Computed values

- tetragonal ThCr$_{4}$C$_{4}$ (I4/m), neutral point defect V$_\text{C}$, in the carbon-rich limit: DFT (r2SCAN) formation energy 1.7 eV
- orthorhombic LaSn$_{2}$Se$_{2}$I$_{3}$ (Cmcm), neutral point defect V$_\text{Sn}$, in the tin-rich limit: DFT (r2SCAN) formation energy 2.2 eV
- tetragonal MnAlN$_{2}$ (I$\bar{4}$2d), neutral point defect V$_\text{Al}$, in the aluminum-rich limit: DFT (r2SCAN) formation energy 5.8 eV
- triclinic Li$_{2}$Mo$_{3}$S$_{4}$ (P1), neutral point defect V$_\text{S}$, in the sulfur-rich limit: DFT (r2SCAN) formation energy 3.9 eV
- monoclinic LiBa$_{3}$AlSb$_{2}$Se$_{2}$ (P2/m), neutral point defect V$_\text{Se}$, in the selenium-rich limit: DFT (r2SCAN) formation energy 4.8 eV
- trigonal NiMn$_{3}$Mo$_{2}$N$_{6}$ (P$\bar{3}$m1), neutral point defect V$_\text{N}$, in the nitrogen-rich limit: DFT (r2SCAN) formation energy 0.7 eV
- trigonal NbVC (P3m1), neutral point defect Vac$_\text{C}$, in the carbon-rich limit: DFT (r2SCAN) formation energy 2.9 eV
- Tc2NiRu (Cmcm), neutral Ni vacancy, Ni-rich: DFT (r2SCAN) formation energy 2.7 eV
- monoclinic NaLi$_{2}$Tl$_{3}$Cu$_{2}$In$_{2}$S$_{10}$ (C2), neutral point defect V$_\text{Cu}$, in the copper-rich limit: DFT (r2SCAN) formation energy 1.4 eV
- orthorhombic Sb$_{3}$AsS$_{6}$ (Pmc2$_{1}$), neutral point defect V$_\text{As}$, in the arsenic-rich limit: r²SCAN+rVV10 formation energy 1.6 eV
- monoclinic Li$_{2}$Tl$_{3}$AgIn$_{6}$Se$_{12}$ (Cm), neutral point defect V$_\text{In}$, in the indium-rich limit: r²SCAN+rVV10 formation energy 3.6 eV
- monoclinic Hf$_{2}$V$_{4}$Al$_{3}$C$_{3}$ (C2/c), neutral point defect Vac$_\text{C}$, in the carbon-rich limit: DFT (r2SCAN) formation energy 2.6 eV
- orthorhombic Ru$_{2}$AlB$_{2}$ (Cmmm), neutral point defect V$_\text{B}$, in the boron-rich limit: DFT (r2SCAN) formation energy -0.6 eV
- Ra2ZrTaO6 (R-3m), neutral O vacancy, O-rich: DFT (r2SCAN) formation energy 7.1 eV
- triclinic Ba$_{4}$Sr$_{12}$LaSbS$_{16}$ (P$\bar{1}$), neutral point defect V$_\text{S}$, in the sulfur-rich limit: r²SCAN+rVV10 formation energy 5.3 eV
- triclinic Hg$_{4}$Ti$_{6}$Ta$_{4}$O$_{25}$ (P$\bar{1}$), neutral point defect V$_\text{O}$, in the oxygen-rich limit: r²SCAN+U formation energy 0.3 eV